Calculations on the etch step (*Si)2(*SiF)Si• + C2F6(g) → (*Si)2(*SiF)SiF + CF3(CF2)(g) (the dangling bond taking F from C2F6) on Si(100) 2×1 with both atoms of every dimer bearing one F (1.18 nm² slab cell) with rev-vdW-DF2//r2SCAN+rVV10 (remark: not checked against measurements) yield a binding energy of the reactant on the surface before reaction (negative if bound) of -0.24 eV, a reaction energy from the separated reactants to the separated products of -0.33 eV, a ΔE_rxn (separated reactants → adsorbed products, before desorption) of -0.54 eV and a ΔE_des of the gaseous product of 0.21 eV.